Calculated properties

With r2SCAN on r2SCAN+rVV10 geometries, we obtain for a surface O atom (bonded to 3 Hf, and to Hf of the adsorbate; 0.5 Å below the adsorbate-free surface's top heavy atom; one of 2 alike) beside the adsorbed product of the step Hf(NEtMe)4 → Hf(NEtMe)3* + NEtMe* on pristine monoclinic HfO₂(-111) (coverage 0.76 per nm²) (remark: the product may have lower forms) a ground-state QTAIM charge of O of -1.37 e and an O Bader charge (core-hole state, incl. hole charge) of -0.84 e.

Calculations on a surface O atom (bonded to 3 Ti; accepting an H bond from O; 0.1 Å below the adsorbate-free surface's top heavy atom) beside reacted AlMe2(OiPr) (turned into C5H14AlO (with H from the slab, on O)) on (111) surface of TiN with a full oxygen overlayer where the next nitrogen layer would lie and hydrogen on every third oxygen atom (coverage 1.08 per nm²) with r2SCAN on r2SCAN+rVV10 geometries (remark: an idealized termination; other products may be lower) yield a ground-state QTAIM charge of O of -1.28 e and an O Bader charge (core-hole state, incl. hole charge) of -0.82 e.